- BaAu8Cu4 in C2/m, No. 12, Ag(Au) center (14-fold site), on 1 of 16 sublattice sites: N12 (remark: doubtful: it includes the strain energy of another functional's geometry) substitutional energy 0.05 eV
- Hf4ZnGa in P4/mcc, No. 124, Tl(Ga) center, on 1 of 4 sublattice sites: r²SCAN substitutional energy 1.83 eV
- NaMgSb in P4/nmm, No. 129, Sn(Sb) center, on 1 of 16 sublattice sites: r²SCAN substitutional energy 1.72 eV
- GeSb2Se2Te2 in Cm, No. 8, I(Te) center (next to 3 Sb), on 1 of 12 sublattice sites: PET-OMat-S (machine-learned potential) (remark: doubtful: it includes the strain energy of another functional's geometry) substitutional energy 0.16 eV
- BaAu2SiSe4 in I222, Sn substituting for Si, 1 in 4: r²SCAN substitutional energy 0.36 eV
- La3InO6 in Cmc21, No. 36, Cd(In) center, on 1 of 4 sublattice sites: r²SCAN substitutional energy 2.82 eV
- Zr6FeSb2 in P31m, Ta substituting for Zr (14-fold site), 1 in 18: MS-PBEl (remark: doubtful: it includes the strain energy of another functional's geometry) substitutional energy 0.43 eV
- BiNbO4 in P-1, Cu substituting for Bi (7-fold site), 1 in 4: HSE substitutional energy 2.92 eV
- Hf2Ge in I4/mcm, No. 140, Y(Hf) center, on 1 of 16 sublattice sites: SevenNet-l3i5 (machine-learned potential) substitutional energy 0.32 eV
- Pb4SnS3Se2 in Imm2, No. 44, Bi(Pb) center (site 4 of 4), on 1 of 12 sublattice sites: HSE substitutional energy 1.15 eV
- BaMgCu2 in P63/mmc, No. 194, Ag(Cu) center, on 1 of 16 sublattice sites: r²SCAN substitutional energy -0.33 eV
- Ti5Ni4P4 in P-1, No. 2, Pt(Ni) center, on 1 of 8 sublattice sites: GGA-PBEsol (remark: doubtful: it relaxed to a cell whose proportions differ from the given one's by over 8%) substitutional energy 0.37 eV
- ScAg2In4 in P4/mmm, No. 123, Cd(In) center, on 1 of 16 sublattice sites: HSE (remark: doubtful: it includes the strain energy of another functional's geometry) substitutional energy 0.10 eV
- KHgC2N2I in Cmcm, Sr substituting for K, 1 in 6: PET-MAD-S 1.6 (machine-learned potential) substitutional energy -2.34 eV
- Ti3AlC2 in P63/mmc, Pb substituting for Ti (6-fold site), 1 in 24: HSE (remark: doubtful: it includes the strain energy of another functional's geometry) substitutional energy 9.16 eV
- Cd3ZnS3Te in P1, No. 1, Sb(Cd) center (site 2 of 6), on 1 of 12 sublattice sites: GGA-PBEsol (remark: doubtful) substitutional energy 2.06 eV